Simulation summary

Crystal & Functional & Remark & Result \\
\hline
P63/mmc ZrNi3(10-11) on P63/mmc Mg(10-10) & r2SCAN+rVV10 & - & work of separation 3.38 J/m²; shortest distance across 2.44 Å; contact potential 1.04 eV \\
InP(110) [F$\bar{4}$3m] with a SrMg$_2$Sb$_2$(0001) [P$\bar{3}$m1] overlayer & r2SCAN+rVV10 & - & work of separation 0.802 J/m²; shortest distance across 2.48 Å; interface dipole -0.920 eV \\
SrAl$_4$O$_7$(001) [C2/c] with a C(100) [Fd$\bar{3}$m] overlayer & r2SCAN+rVV10 & - & work of separation 2.77 J/m²; shortest distance across 1.25 Å \\
Cu$_2$HgSiTe$_4$(103) [I$\bar{4}$2m] with a ZnTe(110) [F$\bar{4}$3m] overlayer, coincidence cell 3 & r2SCAN+rVV10 & - & work of separation 0.297 J/m²; shortest distance across 2.41 Å; interface dipole -0.191 eV \\
Fm-3m BaS(100) on Cmce P(010) & r2SCAN+rVV10 & - & work of separation 0.518 J/m²; shortest distance across 3.30 Å; interface dipole -0.699 eV \\
Pb$_2$O$_3$(10$\bar{1}$) [P2$_1$/c] with a ZnGa$_2$O$_4$(110) [Fd$\bar{3}$m] overlayer & r2SCAN+rVV10 & - & work of separation 1.65 J/m²; shortest distance across 1.85 Å; interface dipole 1.23 eV \\
Sb$_2$AsS$_2$(20$\bar{1}$) [C2/m] with a ScS(100) [Fm$\bar{3}$m] overlayer & r2SCAN+rVV10 & this method failed a lab check: work of separation & work of separation 0.521 J/m² \\
BaAgP(0001) [P6$_3$/mmc] with a ZrSi$_2$(001) [Cmcm] overlayer, coincidence cell 2 & r2SCAN+rVV10 & this method failed a lab check: work of separation & work of separation 0.985 J/m² \\
RbF(100) [Fm$\bar{3}$m] with a ZnIn$_2$Te$_4$(100) [I$\bar{4}$] overlayer & r2SCAN+rVV10 & - & work of separation 0.134 J/m²; shortest distance across 2.96 Å; interface dipole 0.419 eV \\
CuInSe$_2$(101) [I$\bar{4}$2d] with a Na$_2$Te(110) [Fm$\bar{3}$m] overlayer & r2SCAN+rVV10 & - & work of separation 0.652 J/m²; shortest distance across 2.74 Å; interface dipole -1.44 eV \\
Re(0001) on Mo$_2$N(100) & r2SCAN+rVV10 & - & work of separation 4.29 J/m²; work of adhesion (at most twice the metal's surface energy) 4.29 J/m²; contact angle 70.2 degrees; spacing 2.15 Å \\
PbZrO$_3$(001) [Pbam] with a Ti$_3$AlC(100) [Pm$\bar{3}$m] overlayer & r2SCAN+rVV10 & this method failed a lab check: work of separation & work of separation 3.19 J/m² \\
NaYS$_2$(10$\bar{1}$4) [R$\bar{3}$m] with a HfO$_2$(001) [P4$_2$/nmc] overlayer & r2SCAN+rVV10 & - & work of separation 0.714 J/m²; shortest distance across 2.29 Å; interface dipole 0.659 eV \\
R-3m Ba2PCl(10-14) on Pnma Ca3AsN(100) & r2SCAN+rVV10 & - & work of separation 0.598 J/m²; shortest distance across 2.77 Å; interface dipole 0.457 eV \\
Cmc21 Al4CO4(110) on I-42d CuGaS2(103) & r2SCAN+rVV10 & - & work of separation 1.06 J/m²; shortest distance across 1.89 Å; interface dipole -0.842 eV \\
GaAs(110) [F$\bar{4}$3m] with an YTaO$_4$(001) [P2/c] overlayer & r2SCAN+rVV10 & - & work of separation 0.808 J/m²; shortest distance across 1.94 Å; interface dipole -0.523 eV \\